DFT results

Calculations on a free-standing (011) film of 8 cation layers cut from polar orthorhombic (Pca21) HfO2 (polar axis c, with 1 × (O replaced by 2 F) on each face per 37 Å² cell) with LDA on r²SCAN+rVV10 geometries (remark: not checked against measurements; includes the effect of the field from its faces' net charge; it may have no barrier to the lower form; only metastable) yield an excess energy per surface area (mean of both faces, relative to the crystal and free HF and H2O at 0 K) of 0.684 J/m² and an energy relative to the bulk monoclinic (P21/c) phase and free HF and H2O at 0 K of 246.8 meV per cation.